Task: estimate the r2SCAN meta-GGA result for monoclinic Ir-Cu-Zn compound IrCu2Zn2 (space group C2/c).
Answer: interband ε2 (0.5 eV) 70, interband ε2 (0.75 eV) 45, interband ε2 (1 eV) 36, interband ε2 (1.25 eV) 34, interband ε2 (1.5 eV) 27 and interband ε2 (2 eV) 17